Simulation summary

Sn3Br5F in C2/m, monoclinic by r2SCAN+rVV10 -> mean Bader effective charge Q_B of Sn 1.28 e, mean Bader effective charge Q_B of Br -0.61 e, mean Bader effective charge Q_B of F -0.81 e